Task: estimate the r²SCAN result for Na3Ga(SO4)3 (space group R-3).
Answer: ab-plane hole mass 15 m_0 and hole effective mass along the c axis 39 m_0

Task: estimate the r2SCAN+U result for BaLa2Mn2O7 (space group I4/mmm).
Answer: average Bader volume per Ba atom 21.0 Å3, average Bader volume per La atom 18.2 Å3, average Bader volume per Mn atom 7.6 Å3 and average Bader volume per O atom 12.6 Å3

Q: What does r²SCAN give for TaNi6Zn5 (space group Cmmm)?
A: The electric field gradient (EFG) Vzz at tantalum nuclei is 9.99 ×10²¹ V/m², the η of the EFG at Ta is 0.37, the abs(CQ) for Ta is 766 MHz and the highest NQR transition frequency for Ta is 162 MHz.

Task: estimate the r²SCAN result for BaPdF5 (space group P-1).
Answer: effective mass of electrons 3.70 m_0

Q: What does r²SCAN give for MnRh2Pt8 (space group C2/m)?
A: The atomic volume is 14.9 A^3/atom.

Q: What does r²SCAN give for Sc2TiCo3 (space group Cmmm)?
A: The volume-specific absorption cross-section σ_abs/V of a small sphere in H₂O (400–700 nm) is 10 μm²/μm³ and the volume-specific absorption cross-section σ_abs/V of a small sphere in H₂O (700–1350 nm) is 6.0 μm²/μm³.

Q: What does r²SCAN give for Tl2RhF6 (space group P-3m1)?
A: The effective mass of electrons is 46.00 m_0.

Task: estimate the r2SCAN+U result for Cs2CeGe2O6 (space group R-3m).
Answer: dNN(Ge–O) 1.77 Å, dNN(Ce–O) 2.26 Å and dNN(Cs–O) 3.16 Å

Q: What does r2SCAN shifted to the HSE06 gap give for CaMn2As2 (space group I4/mmm)?
A: The static refractive index n(0) is 3.62, the electronic contribution to the dielectric constant is 13.1, the index of refraction at 589 nm is 4.00, the Δn(λ → ∞) is 0.294, the Δn(589 nm) is 0.715 and the direct-transition absorption onset at α = 1 × 10⁴ cm⁻¹ is 1.30 eV.

Task: estimate the HSE result for Na3Co3MnO8 (space group R-3m).
Answer: theoretical energy gap 3.71 eV

Q: What does r²SCAN give for Li4Dy3YS8 (space group R-3m)?
A: The atomic volume is 20.4 A^3/atom.

Task: estimate the r²SCAN result for Y4PtAsSe2 (space group P2/m).
Answer: elastic modulus c44 53.4 GPa, elastic modulus c55 43.3 GPa, elastic modulus c66 42.5 GPa, elastic modulus c15 -8.8 GPa, elastic modulus c25 15.9 GPa and elastic modulus c35 1.1 GPa

Q: What does r²SCAN give for Ti2Ni2Ir2GaAl (space group P-4m2)?
A: The ωp is 1.93 eV, the root-mean-square Fermi velocity is 2.46 ×10⁵ m/s, the λ × ρ0 is 37.0 ×10⁻¹⁶ Ω m², the ωp,min is 1.83 eV, the ωp,max is 2.12 eV and the ρλ product along the best axis is 28.6 ×10⁻¹⁶ Ω m².

Task: estimate the r²SCAN result for ordered Cs0.5Li0.5NH2SO3 (space group P-1).
Answer: dNN(N–H) 1.02 Å, dNN(S–O) 1.45 Å, dNN(Li–O) 1.92 Å and dNN(Cs–O) 3.13 Å

Q: What does r²SCAN give for PuNiAsN (space group P4/nmm)?
A: The ΔHf is -1.02 eV per atom.

Q: What does r²SCAN give for FeCoRh (space group I4mm)?
A: The unscreened Drude plasma energy is 5.87 eV, the energy of the lowest plasmon mode is 8.61 eV, the −Re(ε)/Im(ε) at a wavelength of 633 nm is 0.14, the solar energy absorption of an opaque layer is 37 %, the fraction of daylight transmitted by a 10-nm-thick film is 19 % and the width of the hyperbolic region is 0.00 eV.

Q: What does r2SCAN+rVV10 give for Sr2ScAlSe5 (space group Cmc21)?
A: The elastic modulus c11 is 108 GPa, the elastic modulus c12 is 25.9 GPa, the elastic modulus c13 is 31.3 GPa, the elastic modulus c22 is 66.6 GPa, the elastic modulus c23 is 36.2 GPa and the elastic modulus c33 is 67.6 GPa.

Task: estimate the r²SCAN result for Ni4RhGa5 (space group P4/mmm).
Answer: ε″ (interband, 3 eV) 9.1 and ε″ (interband, 5 eV) 9.8

Task: estimate the r2SCAN+rVV10 result for CsInSnBr4 (space group I4mm).
Answer: electric field gradient (EFG) Vzz at cesium nuclei -3.36 ×10²¹ V/m², η of the EFG at Cs 0.00, abs(CQ) for Cs 0.279 MHz, highest NQR transition frequency for Cs 0.060 MHz, electric field gradient (EFG) Vzz at indium nuclei -13.2 ×10²¹ V/m² and η of the EFG at In 0.00

Task: estimate the r2SCAN+rVV10 result for Rb2NiFeSe4 (space group Fddd).
Answer: atomic volume 28.3 A^3/atom

Task: estimate the r2SCAN shifted to the HSE06 gap result for Tl2Cu2HfS4 (space group C2/m).
Answer: theoretical E_onset − Eg 0.29 eV, direct-transition absorption onset at α = 10 × 10⁴ cm⁻¹ 2.63 eV, α_dir(589 nm) 2.0 per μm and theoretical maximum power conversion efficiency of a 0.5 μm thick solar cell from direct absorption 23.3 %

Q: What does r²SCAN give for YTaFe4 (space group F-43m)?
A: The ε″ (interband, 3 eV) is 19 and the ε″ (interband, 5 eV) is 5.9.

Q: What does r²SCAN give for Mg7Au2Ga (space group P3m1)?
A: The theoretical energy gap is 0.00 eV.

Task: estimate the r²SCAN result for Y2CoPt4Ga3 (space group P-4m2).
Answer: Y 4d partial density of states at the Fermi level per eV per Y atom 0.57, Co 3d partial density of states at the Fermi level per eV per Co atom 0.84, Pt 5d partial density of states at the Fermi level per eV per Pt atom 0.21, Ga 4s partial density of states at the Fermi level per eV per Ga atom 0.037 and Ga 4p partial density of states at the Fermi level per eV per Ga atom 0.38